First-principles data

Crystal & Symmetry & Case & Method & Result \\
\hline
MgCd4S2Se3 & Imm2 & +3% biaxial strain parallel to (001), zero out-of-plane strain & DFT (PBEsol) & lowest optical phonon at the zone centre (negative if imaginary) 38.16 cm⁻¹ \\
AlInSe2 & Cm & - & PET-OMAD-S (machine-learned potential) & lowest optical phonon at the zone centre (negative if imaginary) 40.72 cm⁻¹ \\
CsAuCuTe2 & Cmme & - & MACE-MPA-0 (machine-learned potential) & lowest optical phonon at the zone centre (negative if imaginary) 23.58 cm⁻¹ \\
Zr4Fe2Ni2Bi3Sb & C2 & - & DFT (PBEsol) & lowest optical phonon at the zone centre (negative if imaginary) 74.50 cm⁻¹ \\
Pb3CdSe2Te2 & R3m & on the lattice of Hg3CdSe2Te2 & PET-MAD-S 1.6 (machine-learned potential) & lowest optical phonon at the zone centre (negative if imaginary) -40.93 cm⁻¹ \\
LaCuO2 & P63/mmc & - & DFT (PBEsol) & lowest optical phonon at the zone centre (negative if imaginary) 30.31 cm⁻¹; mean electronic relative permittivity 4.957; long-wavelength refractive index (mean over directions) 2.226; birefringence (extraordinary less ordinary index) -0.108 \\
WPt2Cu & P4/mmm & - & DFT (PBEsol) & lowest optical phonon at the zone centre (negative if imaginary) 101.0 cm⁻¹ \\
HfSe3 & P21/m & -1.5% biaxial strain in the (001) plane & r2SCAN+D3(BJ) & lowest optical phonon at the zone centre (negative if imaginary) 47.90 cm⁻¹ \\
CaNi4SiP2 & P4/mmm & - & HSE06 hybrid DFT & lowest optical phonon at the zone centre (negative if imaginary) 125.2 cm⁻¹ \\
PbCl2 & P2_1/m & (100)-plane biaxial strain: +1.5% & r2SCAN meta-GGA & lowest optical phonon at the zone centre (negative if imaginary) 36.88 cm⁻¹ \\
HgAuBi2As2 & Pm & - & DFT (PBEsol) & lowest optical phonon at the zone centre (negative if imaginary) 45.24 cm⁻¹ \\
Ag3VTe4 & P-43m & (110)-plane biaxial strain: -1% & PET-OMat-S (machine-learned potential) & lowest optical phonon at the zone centre (negative if imaginary) 34.47 cm⁻¹ \\
CoGe2 & Fm-3m & - & DFT (PBEsol) & lowest optical phonon at the zone centre (negative if imaginary) 183.7 cm⁻¹ \\
BaNiRhP2 & I-4m2 & - & HSE06 hybrid DFT & lowest optical phonon at the zone centre (negative if imaginary) 81.82 cm⁻¹ \\
Cu4SnGeS6 & Cm & +3% biaxial strain parallel to (100), zero out-of-plane strain & PET-OMat-S (machine-learned potential) & lowest optical phonon at the zone centre (negative if imaginary) 52.44 cm⁻¹ \\
CsKSe & C2/m & lattice parameters set to CsTlSe values & r2SCAN meta-GGA & lowest optical phonon at the zone centre (negative if imaginary) 20.79 cm⁻¹; mean electronic relative permittivity 3.510; long-wavelength refractive index (mean over directions) 1.873 \\